When TaPt [P4/mmm] is calculated with r2SCAN-L, the N(E) within ~0.2 eV of EF is 0.580 states/eV per atom and the mean Fermi velocity ⟨vF⟩ is 6.108 10⁵ m/s.
We ran DFT (PBEsol) on CuTiHf [I4mm] (under uniaxial strain of +3% in the [100] direction) and found that its N(E) within ~0.2 eV of EF is 0.629 states/eV per atom, its mean Fermi velocity ⟨vF⟩ is 3.239 10⁵ m/s, its strain energy Es is 6.055 meV/atom and its σ (uniaxial, tension positive) is 3.979 GPa.
We ran BEEF-vdW on Ga₃AlN₃Sb [Cm] and found that its N(E) within ~0.2 eV of EF is 0.200 states/eV per atom.
We ran rev-vdW-DF2 on CuCa₂Si [Amm2] and found that its N(E) within ~0.2 eV of EF is 0.546 states/eV per atom and its mean Fermi velocity ⟨vF⟩ is 3.830 10⁵ m/s.